formula & space group & system & functional & site-projected magnetic moment at the solute, μ$_{solute}$ [μB] & defect-induced magnetic moment change ΔM [μB] \\
\hline
hcp Co & P6$_{3}$/mmc & Ta$_{Co}$ center & PBEsol & -0.4 & -5.4 \\